crystal  symmetry  case  functional  remark  result
Si–H bond-breaking reaction of silicon with HF in aqueous media (cluster model: Si(SiH$_{3}$)$_{3}$–H)  -  6 added explicit waters, c(etchant) = 1 mol/L, along the associative path  r2SCAN-D4/SMD//B3LYP-D4  this method missed its lab check; the change with temperature is unreliable  per-bond log10 TST rate (rate in s⁻¹) for 1 M etchant at T = 80 °C -1.0
trinickel silicide (Ni$_{3}$Si)  Pm$\bar{3}$m, no. 221  Au interstitial defect  r²SCAN  not checked against measurements; it pushes an atom of Ni off its site  heat of solution of Au from bulk gold 4.89 eV
a bilayer of H-WSTe (Te-W-S from the bottom) on H-WSTe (S-W-Te from the bottom) in AbA BcB stacking  -  sites lettered from the bottom, anions in capitals  HSE06 on r2SCAN+rVV10 geometries  not checked against measurements  valence band maximum at the Γ point with respect to the top-surface vacuum level -6.088 eV; layer-projected weight of the valence band maximum (VBM) on layer 1 from the bottom 45 %; layer-projected weight of the valence band maximum (VBM) on layer 2 from the bottom 55 %; E$_{CBM}$(0.59 Γ→K) − E$_{vac}$ (top side) -4.538 eV; layer-projected weight of the conduction band minimum (CBM) on layer 1 from the bottom 56 %; layer-projected weight of the conduction band minimum (CBM) on layer 2 from the bottom 44 %
indium phosphide (InP)  F$\bar{4}$3m, no. 216  ordered substitutional alloy with B occupying 1/8 of the In sites, electrically neutral F$\bar{4}$3m cell of In$_{7}$BP$_{8}$, tensile test along [111], fully relaxed apart from the imposed strain  r²SCAN  not checked against measurements; the structure may change to another form before the highest stress; earlier instabilities weren't tested; the guest probably rearranges at a first, lower peak  ideal tensile strength (a later, higher peak of the true stress) 10.8 GPa
cubic yttrium oxide  Ia$\bar{3}$, no. 206  Zn-for-Y substitution, charge +2, spin 3/2, on the Y site with 6 O at a mean 2.28 Å, about C3 symmetry, nucleus: Zn with 3 O at 1.94 Å, part of the defect, 2.91 Å from the atom with the most spin  HSE06  a lower, rearranged state exists; the ground state is unsure  ⁶⁷Zn quadrupolar coupling constant C$_{Q}$ 60.2 MHz; η$_{Q}$ 0.00; Voronoi spin population of the atom -0.005 electrons; integrated s spin density inside the atomic PAW sphere -0.004 electrons; net p-electron spin within the atom's projector augmented-wave sphere -0.005 electrons; d-projected spin magnetization within the atom's PAW sphere 0.007 electrons
cyclo[C(CH$_{3}$)N(CH$_{3}$)SiH$_{2}$N(CH$_{3}$)]* → cyclo[C(CH$_{3}$)N(CH$_{3}$)SiHN(CH$_{3}$)]* + H* on the Ni/Si-terminated NiSi(010) surface (axes b < a < c)  -  -  r2SCAN+rVV10//rev-vdW-DF2  the same calculation in rev-vdW-DF2 missed its lab check  intrinsic activation energy of the surface step, from the adsorbed reactant 0.30 eV
OH-terminated Si(111) (one OH per surface Si atom)  -  Mo atom (in Cl2MoO2; bonded to 2 O and 2 Cl, and to 2 O of the surface) of reacted MoO2Cl2 (split into Cl2MoO (on O) and O (on Si)), adsorbate coverage of 0.87 per nm²  r2SCAN ΔSCF on r2SCAN+rVV10 geometries  its lab check passed, but had no case like this; an idealized termination; its calibration, in a metal, may not carry over; other products may be lower; less sure, as electrons probably drifted into a level that the hole pulls down; less sure for a transition metal in a compound  E$_{B}$(Mo 3d5/2) (adsorbate-free surface E$_{vac}$ = 0, calibrated to one experimental line) 234.52 eV
reaction Ir(MeCp)(chd)* → Ir(chd)* + (MeCp)* on Ir(111) precovered with 5.6 CO per nm²  -  1.61 nm² cell, chd: 1,3-cyclohexadiene  r2SCAN+rVV10//rev-vdW-DF2  this method puts whole depositions too far uphill; includes a transfer of charge that depends on the cell, and is probably overstated  reaction energy with each species adsorbed separately -3.10 eV
non-passivated (11$\bar{2}$0) surface of 4H-SiC  -  N atom (bonded to 2 H and C, and to Si of the surface) of intact adsorbed aniline, adsorbate coverage of 0.93 per nm²  HSE06 ΔSCF on r2SCAN+rVV10 geometries  -  E$_{B}$(N 1s) (adsorbate-free surface E$_{vac}$ = 0, calibrated to one experimental line) 405.79 eV
C  Fd-3m  B on C's site next to a vacancy of C, net spin 1 μB at charge 0 and 2 μB at charge -1  HSE06  such energies were too low in their lab check  vertical photoluminescence energy for electron capture at charge 0 3.31 eV; vertical photoionisation energy for electron release from charge state -1 3.60 eV; vertical transition energy for radiative hole capture, initial charge state -1 1.69 eV; vertical absorption energy for exciting a valence band electron to the defect at charge 0 1.99 eV
SiH$_{3}$Cl* → SiH$_{3}$* + Cl* on Br-precovered, Si-terminated tetragonal MoSi$_{2}$(112) (6.5 Br/nm²)  -  periodic surface cell of 1.24 square nanometres  RPBE//rev-vdW-DF2  not checked against measurements; the surface itself rearranges; the layer rearranges into a higher form than its reference, and a lower one may exist; the layer has a lower arrangement that the search missed  reaction energy with each species adsorbed separately 0.96 eV
m-hafnium oxide  -  Ba–Nb complex (Ba$_{Hf}$–Nb$_{Hf}$), charge 0, spin 1/2, about C1 symmetry, nucleus: Nb with 7 O at 1.82 to 2.28 Å, part of the defect, 4.68 Å from the atom with the most spin  r2SCAN on HSE06 geometries  this charge is never the stable one  Voronoi spin population of the atom 0.000 electrons